DFT results

PET-OMat-S (machine-learned potential) predicts that neutral Vac<sub>Ge</sub> (site 1 of 4) in hexagonal ScMn<sub>6</sub>GaGe<sub>5</sub> in P-6m2 (relative to the pure elements, supercell of 39 atoms) has a formation energy of 2.74 eV.
DFT-PBEsol gives neutral H<sub>i</sub> in orthorhombic PtNiCuAl in Pmmm (relative to the pure elements, supercell of 32 atoms) a formation energy of 0.10 eV.
DFT-PBEsol gives neutral Bi<sub>i</sub> in cubic Mg<sub>4</sub>Bi<sub>3</sub> in I-43d (28-atom simulation cell, Bi-rich chemical potentials) a formation energy of 1.02 eV.
DFT-PBEsol predicts that neutral Mn<sub>Sb</sub> in orthorhombic MnSnSb<sub>2</sub>O<sub>8</sub> in Cmmm (relative to the pure elements, supercell of 24 atoms) (remark: not the ground state) has a formation energy of -0.94 eV.